Within r²SCAN+SOC, Cd2MoN4W [P-6m2] is found to have a density of states within about 0.2 eV of the Fermi energy of 0.113 states/eV per atom.